Simulation summary

fluorite CaF2, substitutional Bi impurity at the Ca site
functional: r2SCAN with HSE06 band edges
remark: such peaks were too low in GaN
vertical emission energy for radiative hole capture by the -1 state: 5.04 eV

the reaction SiHF* → SiF* + H* on Ir(100)
functional: RPBE//rev-vdW-DF2
remark: not checked against measurements
surface reaction energy ΔE, each adsorbate in its own cell: -1.58 eV

4H-SiC, substitutional As impurity at the Si site next to a substitutional Be impurity at the Si site, 4H polytype, charge 0, spin 1/2, on the hexagonal site of Si and the quasi-cubic site of Si, about C1 symmetry, nucleus: Si with 4 C at 1.86 to 1.90 Å, 1.86 Å from the atom with the most spin, the 2nd highest in isotropic coupling's size of 3 such
functional: PBEsol on HSE06 geometries
Voronoi spin population of the atom: 0.009 electrons

adsorbed SiH3Cl on the silicon-terminated (111) surface of NiSi2 already bearing 1.7 PF3 per square nanometer, 1.15 nm² cell
functional: rev-vdW-DF2
remark: this method missed its lab check on clean surfaces
adsorption energy E_ads (negative = bound): -0.32 eV
ΔΔE_ads vs. clean surface (positive = weaker binding): -0.03 eV